compound & system & method & remark & infrared intensity (per cell, summed over both in-plane directions) [km/mol] \\
\hline
α-cristobalite SiO2(101) with 4.9 single silanols per nm² & band of the Hf-O stretch of OH bonded to Hf (mixed with the bend of OH bonded to Hf; the lower in wavenumber of 2 such; one mode per cell) at the reacting site before the step Hf-O-H* + SiMe3(NMe2) → Hf-O-SiMe3* + HNMe2 (earlier: HfCl4 binds at O-H and loses Cl as HCl, then H2O replaces the grafted group's Cl with OH, releasing HCl (three times)), 1.6 nm² cell & PBEsol & not checked against measurements; less sure, as it couples to atoms that were held; rough, from few k-points & 120 \\